Calculated properties

KNaC2 [Pnma] was studied in a fit to the RPA's screening (on r²SCAN's bands), where its range-separation parameter μ equals 1.26 Å⁻¹.
Within r²SCAN, Sr2GeP4 [I-42d] is found to have a formation enthalpy of -0.80 eV per atom.
Within PBE, KNpO3 [#221] is found to have a crystal density of 6.79 g/cm3, a formation energy ΔE_cp relative to the most competing phases of -5 meV atom⁻¹, an atomisation energy per atom of 5.76 eV per atom and a Fermi-level density of states of 0.88 per eV per atom.
Within r²SCAN, Zr2Pd3ZnIn2 [#115] is found to have a shear elastic modulus of 34 GPa and an elastic modulus (E) of 93 GPa.
Within r²SCAN+U, kieserite-type MnSeO4·H2O is found to have a largest site-resolved magnetic moment of 4.22 μ_B, a magnetisation μ_0M of 0.00 T and an energy change from FM to the most stable non-FM ordering of -8 meV per magnetic atom.
Within r²SCAN, CaGeSe2 [#166] is found to have a formation enthalpy of -1.16 eV per atom.
Within r²SCAN+U+rVV10 fit to orders, mean field, MnBr2 [#2] (transition: Curie) is found to have a Curie temperature T_C in the mean-field approximation (energy-mapping method) of 81 K.
Within r²SCAN+D4, Au5SeS2 [#12] is found to have a crystal density of 9.83 g/cm3 and a formation energy ΔE_cp relative to the most competing phases of 25 meV atom⁻¹.
Within r²SCAN, CaY4Si3O13 [#174] is found to have a V/N of 12.2 Å³ per atom.
Within r²SCAN, LiSiB [F-43m] is found to have a shear elastic modulus of 143 GPa and an elastic modulus (E) of 308 GPa.
Within r²SCAN, WReCo3Ni3 [#187] is found to have a V/N of 11.5 Å³ per atom.
Within r²SCAN, La2Mn2O5N [#5] is found to have a formation enthalpy of -2.65 eV per atom.